Relaxed structures from a DFT study of CH2CHCCH2 adsorbed on Rh(211) precovered with 5.6 O per nm²

They can include metastable forms and reference structures, such as a clean host or a free molecule. Learned potentials proposed many of the starting structures, and made any amorphous part.

A slab (C4H5O6Rh72), relaxed in rev-vdW-DF2 with the first 36 atoms held:
87
Lattice="10.4379 0 0 -2.0876 10.227 0 0 0 25" pbc="T T F"
Rh 9.394 0.852 6
Rh 7.307 2.557 6
Rh 5.219 4.261 6
Rh 3.131 5.966 6
Rh 1.044 7.67 6
Rh -1.044 9.375 6
Rh 3.479 0 6.778
Rh 1.392 1.704 6.778
Rh -0.696 3.409 6.778
Rh 7.654 5.114 6.778
Rh 5.567 6.818 6.778
Rh 3.479 8.523 6.778
Rh 5.915 0.852 7.556
Rh 3.827 2.557 7.556
Rh 1.74 4.261 7.556
Rh -0.348 5.966 7.556
Rh 8.002 7.67 7.556
Rh 5.915 9.375 7.556
Rh 0 0 8.334
Rh 8.35 1.704 8.334
Rh 6.263 3.409 8.334
Rh 4.175 5.114 8.334
Rh 2.088 6.818 8.334
Rh 0 8.523 8.334
Rh 2.436 0.852 9.112
Rh 0.348 2.557 9.112
Rh 8.698 4.261 9.112
Rh 6.611 5.966 9.112
Rh 4.523 7.67 9.112
Rh 2.436 9.375 9.112
Rh 6.959 0 9.89
Rh 4.871 1.704 9.89
Rh 2.783 3.409 9.89
Rh 0.696 5.114 9.89
Rh -1.392 6.818 9.89
Rh 6.959 8.523 9.89
Rh 3.124 5.952 10.632
Rh 1.049 7.68 10.611
Rh -1.048 9.369 10.621
Rh 9.39 0.832 10.674
Rh 7.307 2.557 10.65
Rh 5.191 4.255 10.678
Rh 3.461 0.005 11.421
Rh 1.371 1.685 11.402
Rh 7.651 5.097 11.409
Rh 5.542 6.79 11.418
Rh 3.479 8.519 11.414
Rh 9.721 3.396 11.468
Rh 5.94 0.864 12.154
Rh 3.855 2.546 12.192
Rh 1.722 4.261 12.175
Rh -0.345 5.947 12.195
Rh 8.005 7.642 12.177
Rh 5.903 9.377 12.158
Rh 2.086 6.875 12.919
Rh 0.034 8.502 12.907
Rh 8.369 1.667 13.005
Rh 8.359 10.15 13.044
Rh 6.26 3.425 13.059
Rh 4.112 5.13 13.099
Rh 2.447 0.835 13.734
Rh 6.601 5.962 13.715
Rh 4.491 7.665 13.726
Rh 2.362 9.345 13.74
Rh 0.307 2.49 13.766
Rh 8.628 4.145 13.917
Rh 4.951 1.708 14.498
Rh 2.748 3.28 14.559
Rh 0.921 5.271 14.601
Rh -1.312 6.983 14.561
Rh 6.922 8.509 14.578
Rh 4.843 10.22 14.578
O 2.918 5.191 14.819
O -1.645 8.944 14.767
C 6.907 3.663 15.047
O 1.567 1.842 15.204
O -0.883 5.254 15.334
O 5.207 8.395 15.432
O 2.954 10.159 15.423
C 6.396 4.963 15.518
C 6.592 2.48 15.848
H 8.575 1.594 15.882
H 5.348 4.962 15.863
C 7.517 1.375 16.076
H 7.057 5.471 16.24
H 5.891 2.682 16.676
H 7.347 0.82 17.006

A slab (C4H5O6Rh72), relaxed in rev-vdW-DF2 with the first 36 atoms held:
87
Lattice="10.4379 0 0 -2.0876 10.227 0 0 0 25" pbc="T T F"
Rh 9.394 0.852 6
Rh 7.307 2.557 6
Rh 5.219 4.261 6
Rh 3.131 5.966 6
Rh 1.044 7.67 6
Rh -1.044 9.375 6
Rh 3.479 0 6.778
Rh 1.392 1.704 6.778
Rh -0.696 3.409 6.778
Rh 7.654 5.114 6.778
Rh 5.567 6.818 6.778
Rh 3.479 8.523 6.778
Rh 5.915 0.852 7.556
Rh 3.827 2.557 7.556
Rh 1.74 4.261 7.556
Rh -0.348 5.966 7.556
Rh 8.002 7.67 7.556
Rh 5.915 9.375 7.556
Rh 0 0 8.334
Rh 8.35 1.704 8.334
Rh 6.263 3.409 8.334
Rh 4.175 5.114 8.334
Rh 2.088 6.818 8.334
Rh 0 8.523 8.334
Rh 2.436 0.852 9.112
Rh 0.348 2.557 9.112
Rh 8.698 4.261 9.112
Rh 6.611 5.966 9.112
Rh 4.523 7.67 9.112
Rh 2.436 9.375 9.112
Rh 6.959 0 9.89
Rh 4.871 1.704 9.89
Rh 2.783 3.409 9.89
Rh 0.696 5.114 9.89
Rh -1.392 6.818 9.89
Rh 6.959 8.523 9.89
Rh 9.39 0.857 10.623
Rh 7.297 2.555 10.646
Rh 5.207 4.261 10.635
Rh -1.045 9.37 10.619
Rh 3.12 5.966 10.659
Rh 1.033 7.668 10.682
Rh 1.396 1.691 11.428
Rh 9.724 3.399 11.444
Rh 7.645 5.089 11.419
Rh 5.539 6.815 11.433
Rh 3.485 8.516 11.387
Rh 1.378 10.203 11.423
Rh 5.923 0.835 12.199
Rh 3.841 2.565 12.155
Rh 1.745 4.271 12.172
Rh -0.343 5.942 12.172
Rh 7.993 7.651 12.175
Rh 5.931 9.362 12.175
Rh 10.419 0.044 12.936
Rh 8.356 1.681 12.958
Rh 4.154 5.076 13.015
Rh -0.066 8.576 13.046
Rh 6.224 3.42 13.056
Rh 2.047 6.756 13.116
Rh 0.294 2.475 13.744
Rh 6.576 5.958 13.719
Rh 2.436 9.355 13.731
Rh 2.49 0.841 13.753
Rh 4.544 7.609 13.855
Rh 8.549 4.119 13.968
Rh 7.014 0.059 14.494
Rh 5.012 1.695 14.522
Rh 2.796 3.387 14.507
Rh 0.659 5.018 14.544
Rh -1.34 6.746 14.546
Rh 7.164 8.578 14.573
O 2.73 7.687 14.724
O -1.297 8.655 14.794
C 6.821 3.657 15.063
O 3.273 1.645 15.422
O 1.035 3.276 15.411
O 5.431 8.601 15.414
C 6.3 4.959 15.516
O 9.354 5.114 15.527
H 5.24 4.954 15.821
H 8.56 1.633 15.874
C 6.552 2.473 15.877
C 7.505 1.383 16.049
H 6.935 5.459 16.266
H 5.889 2.663 16.738
H 7.35 0.785 16.955

A slab (C4H5O6Rh72), relaxed in rev-vdW-DF2 with the first 36 atoms held:
87
Lattice="10.4379 0 0 -2.0876 10.227 0 0 0 25" pbc="T T F"
Rh 9.394 0.852 6
Rh 7.307 2.557 6
Rh 5.219 4.261 6
Rh 3.131 5.966 6
Rh 1.044 7.67 6
Rh -1.044 9.375 6
Rh 3.479 0 6.778
Rh 1.392 1.704 6.778
Rh -0.696 3.409 6.778
Rh 7.654 5.114 6.778
Rh 5.567 6.818 6.778
Rh 3.479 8.523 6.778
Rh 5.915 0.852 7.556
Rh 3.827 2.557 7.556
Rh 1.74 4.261 7.556
Rh -0.348 5.966 7.556
Rh 8.002 7.67 7.556
Rh 5.915 9.375 7.556
Rh 0 0 8.334
Rh 8.35 1.704 8.334
Rh 6.263 3.409 8.334
Rh 4.175 5.114 8.334
Rh 2.088 6.818 8.334
Rh 0 8.523 8.334
Rh 2.436 0.852 9.112
Rh 0.348 2.557 9.112
Rh 8.698 4.261 9.112
Rh 6.611 5.966 9.112
Rh 4.523 7.67 9.112
Rh 2.436 9.375 9.112
Rh 6.959 0 9.89
Rh 4.871 1.704 9.89
Rh 2.783 3.409 9.89
Rh 0.696 5.114 9.89
Rh -1.392 6.818 9.89
Rh 6.959 8.523 9.89
Rh 3.14 5.959 10.623
Rh 1.037 7.656 10.623
Rh 9.407 0.841 10.678
Rh 7.295 2.545 10.663
Rh 5.218 4.236 10.656
Rh -1.048 9.35 10.674
Rh 9.732 3.402 11.448
Rh 7.632 5.085 11.404
Rh 5.564 6.806 11.434
Rh 3.473 8.525 11.419
Rh 1.383 10.22 11.381
Rh 1.374 1.674 11.462
Rh 5.933 0.862 12.188
Rh 3.818 2.579 12.19
Rh 1.754 4.277 12.177
Rh -0.349 5.942 12.159
Rh 7.969 7.675 12.162
Rh 5.908 9.402 12.161
Rh 2.146 6.801 12.909
Rh 8.362 1.721 12.999
Rh 4.177 5.124 12.955
Rh 0.046 8.426 12.991
Rh -2.046 10.193 13.121
Rh 6.242 3.394 13.246
Rh 2.435 0.826 13.739
Rh 6.585 5.967 13.735
Rh 4.479 7.667 13.743
Rh 2.397 9.326 13.731
Rh 0.324 2.57 13.754
Rh 8.682 4.295 13.776
Rh 6.93 0.066 14.491
Rh 4.767 1.597 14.531
Rh 2.887 3.501 14.552
Rh 0.771 5.357 14.604
Rh 8.933 6.92 14.612
Rh 6.815 8.566 14.632
O 0.426 7.281 14.757
O -1.804 9.054 14.842
O 3.595 0.116 15.204
C 5.704 3.27 15.234
O 7.82 5.405 15.215
O 1.079 3.556 15.305
O 5.055 8.516 15.454
H 8.304 2.049 15.562
H 4.7 5.195 15.56
C 4.588 4.11 15.702
C 7.448 1.498 15.984
C 6.218 2.245 16.109
H 4.262 3.877 16.732
H 7.717 0.901 16.863
H 5.674 2.123 17.057

A slab (C4H5O6Rh72), relaxed in rev-vdW-DF2 with the first 36 atoms held:
87
Lattice="10.4379 0 0 -2.0876 10.227 0 0 0 25" pbc="T T F"
Rh 9.394 0.852 6
Rh 7.307 2.557 6
Rh 5.219 4.261 6
Rh 3.131 5.966 6
Rh 1.044 7.67 6
Rh -1.044 9.375 6
Rh 3.479 0 6.778
Rh 1.392 1.704 6.778
Rh -0.696 3.409 6.778
Rh 7.654 5.114 6.778
Rh 5.567 6.818 6.778
Rh 3.479 8.523 6.778
Rh 5.915 0.852 7.556
Rh 3.827 2.557 7.556
Rh 1.74 4.261 7.556
Rh -0.348 5.966 7.556
Rh 8.002 7.67 7.556
Rh 5.915 9.375 7.556
Rh 0 0 8.334
Rh 8.35 1.704 8.334
Rh 6.263 3.409 8.334
Rh 4.175 5.114 8.334
Rh 2.088 6.818 8.334
Rh 0 8.523 8.334
Rh 2.436 0.852 9.112
Rh 0.348 2.557 9.112
Rh 8.698 4.261 9.112
Rh 6.611 5.966 9.112
Rh 4.523 7.67 9.112
Rh 2.436 9.375 9.112
Rh 6.959 0 9.89
Rh 4.871 1.704 9.89
Rh 2.783 3.409 9.89
Rh 0.696 5.114 9.89
Rh -1.392 6.818 9.89
Rh 6.959 8.523 9.89
Rh 9.39 0.841 10.628
Rh 7.301 2.558 10.62
Rh 5.213 4.255 10.622
Rh 3.129 5.942 10.673
Rh 1.04 7.664 10.653
Rh -1.066 9.363 10.682
Rh 1.375 1.678 11.428
Rh 9.739 3.41 11.42
Rh 7.632 5.119 11.419
Rh 5.55 6.8 11.399
Rh 3.466 8.505 11.444
Rh 1.382 10.197 11.426
Rh 5.926 0.855 12.165
Rh 3.811 2.522 12.188
Rh 1.727 4.271 12.164
Rh -0.328 5.983 12.173
Rh 8.022 7.661 12.187
Rh 5.898 9.375 12.171
Rh 8.346 1.76 12.917
Rh 6.288 3.389 12.916
Rh 4.178 5.035 13.041
Rh 2.104 6.803 13.015
Rh 10.364 0.022 13.062
Rh 0.05 8.527 13.107
Rh 0.314 2.556 13.726
Rh 8.619 4.243 13.736
Rh 6.627 5.952 13.729
Rh 2.391 0.801 13.772
Rh 4.485 7.588 13.754
Rh 2.498 9.37 13.753
Rh 6.894 8.408 14.547
Rh 7.156 0.158 14.596
Rh 4.912 1.859 14.567
Rh 2.732 3.398 14.589
Rh 0.642 5.122 14.577
Rh -1.331 6.879 14.599
O 9.148 0.098 14.8
O 4.611 3.822 14.767
C -0.087 8.589 15.129
O 5.734 6.951 15.196
O 5.337 0.116 15.32
O 1.012 3.303 15.432
O 9.154 5.061 15.424
C -0.287 9.99 15.518
H 0.768 0.081 15.72
H 2.219 6.9 15.682
C 1.245 6.528 16.037
C 0.183 7.533 16.058
H 2.488 0.084 16.318
H 1.33 5.956 16.969
H -0.31 7.677 17.033

A slab (O6Rh72), relaxed in rev-vdW-DF2 with the first 36 atoms held:
78
Lattice="10.4379 0 0 -2.0876 10.227 0 0 0 25" pbc="T T F"
Rh 9.394 0.852 6
Rh 7.307 2.557 6
Rh 5.219 4.261 6
Rh 3.131 5.966 6
Rh 1.044 7.67 6
Rh -1.044 9.375 6
Rh 3.479 0 6.778
Rh 1.392 1.704 6.778
Rh -0.696 3.409 6.778
Rh 7.654 5.114 6.778
Rh 5.567 6.818 6.778
Rh 3.479 8.523 6.778
Rh 5.915 0.852 7.556
Rh 3.827 2.557 7.556
Rh 1.74 4.261 7.556
Rh -0.348 5.966 7.556
Rh 8.002 7.67 7.556
Rh 5.915 9.375 7.556
Rh 0 0 8.334
Rh 8.35 1.704 8.334
Rh 6.263 3.409 8.334
Rh 4.175 5.114 8.334
Rh 2.088 6.818 8.334
Rh 0 8.523 8.334
Rh 2.436 0.852 9.112
Rh 0.348 2.557 9.112
Rh 8.698 4.261 9.112
Rh 6.611 5.966 9.112
Rh 4.523 7.67 9.112
Rh 2.436 9.375 9.112
Rh 6.959 0 9.89
Rh 4.871 1.704 9.89
Rh 2.783 3.409 9.89
Rh 0.696 5.114 9.89
Rh -1.392 6.818 9.89
Rh 6.959 8.523 9.89
Rh 9.387 0.853 10.632
Rh 7.3 2.551 10.641
Rh 5.21 4.255 10.637
Rh -1.055 9.36 10.629
Rh 3.121 5.963 10.664
Rh 1.026 7.659 10.693
Rh 1.388 1.694 11.419
Rh 9.731 3.395 11.421
Rh 7.639 5.097 11.401
Rh 5.544 6.814 11.429
Rh 3.48 8.516 11.384
Rh 1.368 10.195 11.427
Rh 3.835 2.57 12.147
Rh 5.916 0.835 12.188
Rh 1.753 4.268 12.177
Rh -0.337 5.951 12.174
Rh 7.981 7.655 12.183
Rh 5.925 9.368 12.172
Rh 10.425 0.053 12.944
Rh 8.344 1.702 13.002
Rh 6.25 3.407 13.019
Rh 4.179 5.077 13.042
Rh 2.057 6.753 13.117
Rh -0.072 8.56 13.069
Rh 2.469 0.841 13.737
Rh 0.303 2.478 13.748
Rh 8.61 4.187 13.734
Rh 6.575 5.918 13.683
Rh 2.448 9.36 13.733
Rh 4.559 7.609 13.856
Rh 6.993 0.108 14.471
Rh 4.975 1.693 14.452
Rh 2.807 3.405 14.519
Rh 0.656 5.027 14.543
Rh 9.037 6.732 14.584
Rh 7.151 8.594 14.585
O 2.741 7.689 14.716
O -1.306 8.638 14.806
O 3.287 1.652 15.399
O 1.036 3.296 15.407
O 9.251 5.007 15.403
O 5.407 8.697 15.392
